Compound & System & Functional & Remark & Initial-state contribution to the O 1s binding energy shift from the average over O atoms in the defect-free film [eV] & Initial-state O 1s core-level binding energy shift relative to the same atom in the defect-free structure [eV] \\
\hline
amorphous InGaZnO4 (cooled at 3 K/ps) & O atom (bonded to 1 In, 1 Ga and 1 Zn; 2.85 Å from the defect) at an O vacancy (charge +2; the missing O was bonded to 1 In, 1 Ga and 2 Zn; nearest metals Ga at 1.9 Å, In at 2.1 Å, Zn at 2.5 Å, Zn at 2.5 Å and In at 3.7 Å) & r2SCAN & not checked against measurements; a learned potential made the glass; without the cell's charged background, about 0.2 eV higher per unit of positive charge; with the core hole its sign may differ & -0.04 & 0.17 \\